Simulation summary

Task: estimate the r²SCAN result for O in dilute solid solution in NaY₃C₂ in P6₃/mmc.
Answer: solution energy of O on the C site -6.16 eV, C-site substitutional solution enthalpy of O at solute saturation 0.41 eV and relaxation volume of O on the C site -9.7 Å^3

Q: What does r²SCAN give for O in dilute solid solution in Lu₃C₂ in C2/m?
A: The solution energy of O on the C site is -6.95 eV, the C-site substitutional solution enthalpy of O at solute saturation is -0.35 eV and the relaxation volume of O on the C site is -4.9 Å^3.

Task: estimate the r²SCAN result for O in dilute solid solution in Sc₄Ti₂C₅ in C2/m.
Answer: solution energy of O on the C site -7.11 eV, C-site substitutional solution enthalpy of O at solute saturation -0.31 eV and relaxation volume of O on the C site -3.9 Å^3

Task: estimate the r²SCAN result for O in dilute solid solution in Re₄RuC₃ in P6̄m2.
Answer: solution energy of O on the C site -1.16 eV, C-site substitutional solution enthalpy of O at solute saturation 1.25 eV and relaxation volume of O on the C site 2.4 Å^3